First-principles data

Cu3AlS4 [I-42m], neutral Al-on-Cu antisite (site 1 of 2), 40-atom cell, from the pure elements by PET-OMat-S (machine-learned potential) -> defect formation energy -2.4 eV
Ba2TiMnSe6, (10-10) film, about 12 Å thick by DFT (PBEsol) (remark: not the ground state) -> DOS within ~0.2 eV of E_F 0.303 states/eV per atom, DOS spin polarization near E_F -5.15 %, largest atomic spin magnetic moment 2.681 Bohr magnetons
monoclinic Cr2WS2Se4 [Cm] by rVV10 -> volumetric mass density 6.240 g cm⁻³, average nearest-neighbor distance ⟨d_NN⟩ 2.449 Å, average distance from W to its 6 nearest neighbors 2.445 Å
tetragonal Hf3Zr2C2N3 [I4mm] by SevenNet-0 (machine-learned potential) -> average volume per atom 12 Å³/atom
rhombohedral La6NbO12 [R-3], Se_O center (next to 4 La), dopant: Se, 8.33% by r2SCAN+SOC -> DOS within ~0.4 eV of E_F 0.212 states/eV per atom
tetragonal V5S4(1 0 1) slab [I4/m], 11.8 Å thick film by HISS -> calculated band gap 0.0 eV
CsAuTe [Pmma], (001) surface, 14.5 Å film by hybrid DFT (HSE06) -> calculated band gap 1.9 eV
HfFeGe [I4/mmm] by DFT-LDA -> DOS within ~0.2 eV of E_F 0.792 states/eV per atom, DOS spin polarization near E_F -28.25 %, largest atomic spin magnetic moment 1.332 Bohr magnetons